crystal  case  functional  remark  initial-state Hf 4f binding-energy shift from the perfect crystal (one atom 2.8 Å from the defect's centre) [eV]  initial-state Hf 4f binding-energy shift from the perfect crystal (one atom 3.2 Å from the defect's centre) [eV]  initial-state Hf 4f binding-energy shift from the perfect crystal (one atom 3.4 Å from the defect's centre) [eV]  initial-state Hf 4f binding-energy shift from the perfect crystal (one atom 3.6 Å from the defect's centre) [eV]  initial-state Hf 4f binding-energy shift from the perfect crystal (one atom 3.7 Å from the defect's centre, the lower in value of 2 sorts there) [eV]  initial-state Hf 4f binding-energy shift from the perfect crystal (one atom 3.7 Å from the defect's centre, the higher in value of 2 sorts there) [eV]
monoclinic hafnium(IV) oxide  defect pair of niobium at the hafnium position and hydrogen in an interstitial position, net charge 0 e  r²SCAN  such values missed their lab check, which had only other elements; the frozen core may make Hf's shifts 10 to 20% too large  0.12  -0.01  0.03  0.12  -0.15  0.01